Calculations on LiHg<sub>2</sub>InTe<sub>4</sub> (lithium mercury indium telluride) in I-4 (temperature: 300, mass of: Hg, mass: 134.0) with Boltzmann equation in PET-MAD, on a structure that the potential relaxed and DFT didn't, with Hg's mass set to 134 yield a coherence fraction κ<sub>C</sub>/κ<sub>L</sub> at room temperature (MLIP, BTE, one element's mass changed) of 5.15 %, a MLP-BTE ratio of four-phonon to total scattering for heat-conducting modes at room temperature, with the mass of one atomic species altered of 25.6 %, a phonon MFP at 50% κ<sub>L</sub> accumulation at room temperature from the MLIP-based BTE with the atomic mass of one element modified of 83.9 nm, an a-axis phonon thermal conductivity κ<sub>ph</sub> at room temperature (Boltzmann transport, machine-learned force field, one element's mass artificially changed) of 1.35 W/(m K), a BTE-calculated LTC along the b axis at room temperature using a machine-learned force field with one element assigned a different mass of 1.35 W/(m K) and a MLIP-based κ<sub>ph</sub> parallel to c at room temperature from the Peierls–Boltzmann equation, with one element assigned a different atomic mass of 1.26 W/(m K).